Calculated properties

| Crystal | Symmetry | Method | Result |
|---|---|---|---|
| Br6Cl2FeLi6 | I4/mmm, no. 139 | HSE | sizes of the largest moments within atomic spheres (Fe) 3.64 μB |
| Ti-Ir-Ga compound Ti2IrGa | Cmmm, no. 65 | r²SCAN | states at the Fermi level per eV per atom of its element (Ti 3d) 0.89; states at the Fermi level per eV per atom of its element (Ir 5d) 0.39; states at the Fermi level per eV per atom of its element (Ga 4s) 0.019; states at the Fermi level per eV per atom of its element (Ga 4p) 0.17 |